DFT results

amorphous InGaZnO4, O atom (bonded to 1 In and 3 Ga at 1.89 to 2.36 Å), no defects, quench #6
functional: r2SCAN with semicore states
remark: such values missed their lab check; a learned potential made the glass
¹⁷O quadrupolar coupling constant C_Q: -3.25 MHz